First-principles data

Calculations on an O atom (neighbours Ga at 1.84 Å (which has 4 O), Ga at 1.86 Å (4 O), In at 2.18 Å (5 O)) in non-crystalline InGaZnO₄ formed by cooling at 3 kelvin per picosecond (quenched structure 3, no defects, broadening of 1 eV, energy axis shifted so the ZnO peak matches experiment) with r2SCAN with a full core hole (remark: such values missed their lab check; a learned potential made the glass) yield an onset energy of the oxygen K-edge NEXAFS spectrum at the 0.25 Mb level of 532.66 eV, an intensity-weighted mean energy of the O K-edge absorption (528–548 eV) of 538.56 eV, an oxygen K-edge absorption peak energy (1st of 3 peaks) of 534.8 eV, an O K-edge photoabsorption peak location (no. 2 of 3) of 536.5 eV and an O K-edge XAS peak energy E_peak (3rd of 3) of 546.6 eV.
With r2SCAN ΔSCF on r2SCAN+rVV10 geometries, we obtain for a Si atom (in C5H16NSi2; bonded to N and 2 C, and to Ru of the surface) of reacted SiMe3(NHSiMe3) (split into C5H16NSi2 (on Ru) and CH3 (on Ru)) on bare RuAl (110) substrate (θ = 1.00 nm⁻²) (remark: not checked against measurements; other products may be lower) a core-level Si 2p3/2 binding-energy shift (relative to Si bonded to N and 3 C in gaseous SiMe3(NHSiMe3), after adding the adsorbate-free surface's work function) of -1.20 eV, an initial-state part of the Si 2p3/2 shift (relative to Si bonded to N and 3 C in gaseous SiMe3(NHSiMe3), after adding the adsorbate-free surface's work function) of 1.35 eV and a final-state (screening) part of the Si 2p3/2 shift (relative to Si bonded to N and 3 C in gaseous SiMe3(NHSiMe3), after adding the adsorbate-free surface's work function) of -2.55 eV.
Calculations on CaAuAl (Pnma) (DFT-r2SCAN optimised structure, b0 < a0 < c0) with r2SCAN+SOC + Boltzmann transport with a constant relaxation time (remark: the same calculation in r2SCAN missed its lab check on Hall coefficients for a constant mean free path) yield an ordinary RH (B ∥ a, B → 0, 295 K) of 2.67 ×10⁻¹⁰ m³/C, an ordinary low-field Hall coefficient RH for B ∥ b at 295 K (negative for electrons) of -4.63 ×10⁻¹⁰ m³/C, a low-field ordinary Hall coeff. (295 K, B ∥ c, n-type negative) of 2.84 ×10⁻¹⁰ m³/C and an ordinary RH at 295 K (low-field limit, directional average, negative if electron-like) of 0.293 ×10⁻¹⁰ m³/C.
Calculations on an isolated neutral Al–Ti atom pair (lowest unrestricted SCF solution located) with scalar-relativistic PBE0 (remark: unlike r2SCAN's) yield a 2M_S at R = 0.8 Å of 1.
Calculations on an O atom (bonded to 2 In and 2 Zn; 2.90 Å from the defect) at an O vacancy (charge +2; the missing O was bonded to 2 In and 2 Zn; nearest metals In at 1.6 Å, Zn at 2.8 Å, In at 2.8 Å, Zn at 3.2 Å and Zn at 3.2 Å) in amorphous oxide of In and Zn in the atomic ratio 1:3 with LAK on r2SCAN geometries (remark: such values missed their lab check; a learned potential made the glass; includes a lasting rearrangement of the glass) yield a ¹⁷O quadrupolar coupling constant C_Q of 3.04 MHz.
With a collision-limit estimate on CCSD(T)//PBE0-D3(BJ), we obtain for the gas-phase reaction CoCl2(py) → CoCl2 + pyridine (py: pyridine) (remark: not checked against measurements; the program warned about an electronic state) a log10 of the upper limit to the high-pressure-limit rate constant (s⁻¹) at 200 °C of 2.9, a log10 of the upper limit to the high-pressure-limit rate constant (s⁻¹) at 300 °C of 5.5 and a log10 of the upper limit to the high-pressure-limit rate constant (s⁻¹) at 400 °C of 7.2.
With HSE, we obtain for interstitial B in monoclinic HfO2 (P21/c) (net spin 0 μB at charge -1 and 1 μB at charge -2) (remark: one charge is never the lowest (negative U); the host also self-traps holes; such energies were too low in their lab check) a vertical emission energy for recombination of a valence band hole with the defect in charge state -2 of 3.61 eV.
Calculations on a Ga atom (bonded to 4 O; 3.91 Å from the defect) at an O vacancy holding one H (charge +1; as H on metal; the missing O was bonded to 2 In and 2 Zn; nearest metals In at 2.1 Å, In at 2.3 Å, Zn at 2.5 Å, Zn at 3.1 Å and In at 3.7 Å) in amorphous In-Ga-Zn oxide (In:Ga:Zn = 2:1:2) with HSE06 on r2SCAN geometries (remark: such values missed their lab check; a learned potential made the glass) yield a ⁷¹Ga C_Q of -26.4 MHz.
Calculations on an O atom (in O3; bonded to O, and to C of the surface) of reacted O3 (turned into CH3O3 (with CH3 from the slab, on Si)) on α-cristobalite SiO₂(101) slab with 4.9 Si-bound CH₃ per nm² of surface (θ = 0.61 nm⁻²) with r2SCAN ΔSCF on r2SCAN+rVV10 geometries (remark: not checked against measurements; other products may be lower) yield an initial-state part of the O 1s XPS chemical shift relative to oxygen bonded to one neighboring oxygen in O₃ vapor of -1.17 eV.
Calculations on interstitial O in amorphous In-Zn oxide (In:Zn = 1:2) (at a site where it rests at charge 0 as a peroxide ion, with O bonded to Zn at 1.94 Å, In at 2.29 Å, In at 2.55 Å, and O bonded to Zn at 1.99 Å, In at 2.18 Å) with r²SCAN (remark: a learned potential made the glass; not checked against measurements, and a related check on crystals missed; the RPA puts such levels lower in energy; one site in one model) yield a trap depth Ec − Et (-2/0) of 0.96 eV.
With ωB97X-D3(BJ), we obtain for the activated complex through which Ga(CH₃)₃ and BCl₃ exchange ligands in the gas phase to form Ga(CH₃)₂Cl and BCl₂CH₃ (on the singlet potential energy surface) an abs(ν_imag) of 310 cm⁻¹ and a Hirshfeld partial charge summed over the first reactant's atoms of -0.01 e.
With transition-state theory on r2SCAN+rVV10, we obtain for the reaction N-H* + Ru(EtCp)2 → N-Ru(EtCp)* + EtCpH (Ru(EtCp)2 = bis(ethylcyclopentadienyl)ruthenium) at a full inhibitor layer of butylamine (bound by BuNH2 → C4H11N*; 1.7 per nm²) on amorphous Si₃N₄ with 4.3×10¹⁴ cm⁻² NH₂ and 4.3×10¹⁴ cm⁻² NH (1.16 nm² supercell, gas pressure 10 Pa) (remark: not checked against measurements; its edge-sharing tetrahedra may be unusually reactive; one patch of a glass that a learned potential made; the slab has a lower form; with estimated vibrations) a kB T² d ln k_des/dT for the gaseous product at 250 °C of 0.84 eV, a log10 A (s⁻¹) for desorption of the gaseous product at 250 °C of 18.4 and a log10(k_des/s⁻¹) of the gaseous product at 250 °C of 10.3.
With transition-state theory on rev-vdW-DF2//r2SCAN+rVV10, we obtain for the reaction Mo(C6H6)2 → C12H11Mo* + H* (by C-H scission) at a full inhibitor layer of acetic acid (bound by AcOH → C2H3O* + O* + ½ H2; 3.9 per nm²) on bare Mo(110) surface (1.54 nm² supercell, gas pressure 10 Pa) (remark: not checked against measurements; the top may be a constrained point on the way into the layer; with estimated vibrations) an activation energy of the reaction from the adsorbed state, from the local Arrhenius slope at 250 °C of 2.30 eV, a log10[k(250 °C)/s⁻¹] for the adsorbed precursor state reacting of -10.4 and a base-10 logarithm of the reverse rate coefficient in s⁻¹ at 250 °C of 8.0.
Calculations on an O atom (bonded to 1 In, 2 Ga and 1 Zn at 1.88 to 2.42 Å) in amorphous indium gallium zinc oxide with an atomic ratio of In:Ga:Zn = 3:2:1 (defect-free quenched configuration #1) with LAK on r2SCAN geometries (remark: such values missed their lab check; a learned potential made the glass) yield a ¹⁷O quadrupolar coupling constant C_Q of 4.46 MHz.
With RPBE + a Boltzmann size-effect model, we obtain for Ta₂Be (I4/mcm) (grain-boundary-free, perfectly rough surfaces (p = 0), orientationally averaged) (remark: not checked against measurements; its bulk resistivity comes from a calculation that missed its lab check) a 295 K resistivity of a 5 nm-thick film of 47.1 micro-ohm cm, a 295 K resistivity of a 10 nm-thick film of 40.6 micro-ohm cm, a 295 K resistivity of a 20 nm-thick film of 37.4 micro-ohm cm and a 295 K resistivity of a 50 nm-thick film of 35.6 micro-ohm cm.
Calculations on an O atom (bonded to 1 In, 1 Ga and 1 Zn; 3.91 Å from the defect) at interstitial H (charge -1; as H on metal; nearest metals In at 1.8 Å, Zn at 1.8 Å, In at 2.8 Å, Zn at 2.8 Å and Zn at 3.0 Å) in amorphous indium gallium zinc oxide with an atomic ratio of In:Ga:Zn = 3:1:2 with r²SCAN (remark: such values missed their lab check; a learned potential made the glass; usually not the lowest form at this charge; includes a lasting rearrangement of the glass) yield a ¹⁷O quadrupolar coupling constant C_Q of 4.33 MHz and an EFG asymmetry parameter η of 0.28.